DFT results

formula & space group & functional & remark & result \\
\hline
SrRuHgH6 & R3m & r²SCAN+D3(BJ)+SOC & - & orientationally averaged effective hole mass (harmonic average) 3.303 m₀ \\
ordered TlBr₀.₆I₀.₄ & C2/m, No. 12 & DFT (r2SCAN) & doubtful & orientationally averaged effective hole mass (harmonic average) 0.504 m₀ \\
Cd8SeTe7 & P-4m2 & BLYP+D3(BJ) & - & orientationally averaged effective hole mass (harmonic average) 0.156 m₀ \\
BeCdSe₂ (beryllium cadmium selenide) & Pna2₁, No. 33 & OFR2 & - & orientationally averaged effective hole mass (harmonic average) 0.440 m₀ \\
La3YAl4S12 & Pm & DFT (r2SCAN) & - & orientationally averaged effective hole mass (harmonic average) 0.590 m₀ \\
Ba3Lu4O9 & R32 & vdW-DF-cx & - & orientationally averaged effective hole mass (harmonic average) 0.959 m₀ \\
SiCN₂ & Pmn2₁, No. 31 & DFT (r2SCAN) & - & orientationally averaged effective hole mass (harmonic average) 0.580 m₀; maximum phonon frequency at Γ (simulation cell) 1189 cm⁻¹; formation energy referenced to the Pnnm phases of CN and SiN 251.9 meV per atom \\
YScN₂ (yttrium scandium nitride) & Cmmm, No. 65 & DFT (r2SCAN) & - & orientationally averaged effective hole mass (harmonic average) 0.374 m₀ \\
Ga2Al2PSb3 & Fmm2 & DFT (r2SCAN) & - & orientationally averaged effective hole mass (harmonic average) 0.174 m₀; maximum phonon frequency at Γ (simulation cell) 395.9 cm⁻¹ \\
Cs6B2SO5 & Pm & r²SCAN+D3(BJ) & doubtful & orientationally averaged effective hole mass (harmonic average) 7.125 m₀ \\
ordered PtSe₀.₇₅S₀.₂₅ & I-42m, No. 121 & HISS & - & orientationally averaged effective hole mass (harmonic average) 0.568 m₀; formation energy referenced to the P42/mmc phases of PtS and PtSe 15.74 meV per atom \\
CaAgSeBr & R-3m & LDA (VWN) & - & orientationally averaged effective hole mass (harmonic average) 0.646 m₀ \\